Computed values

Compound	Symmetry	System	Method	Theoretical VBM–CBM gap [eV]
Fe2PtAl3 intermetallic	P4/mmm	+1% uniaxial strain along [100]	DFT-PBEsol	0.00
zirconium titanium vanadium selenide ZrTiVSe6	Cm	-	rVV10	0.00
AsC2Hf4S	P-6m2	+1% uniaxial strain along [0001]	DFT-PBEsol	0.00
Co5Ni3Pt2 intermetallic	Amm2	+2.25% shear strain between [010] and [001]	DFT-HSE06	0.00
TiNbMn4 intermetallic	P-3m1	-	HSE03	0.00
sodium tellurate(VI)	I4/mmm	-	DFT-r2SCAN	1.94
iridium cobalt nickel silicide IrCoNi2Si8	R-3m	at 6 GPa	DFT-r2SCAN	0.00
SrCaPd2Al4Si2	C2	+2.4% biaxial strain in the (100) plane, other dimensions held	DFT-HSE06	0.00